First-principles data

With HSE06-D3(BJ)//r2SCAN+rVV10, we obtain for the etch step (*Si)GeCl3 + Cl2(g) → *SiCl + GeCl4(g) (Cl2 breaking the last Ge-Si back bond) on Si(111):H with one H per top Si (1.15 nm² cell) (remark: not checked against measurements) an adsorption energy before reaction (negative if bound) of -0.32 eV and a reaction energy (from the separated reactants to the separated products) of -2.34 eV.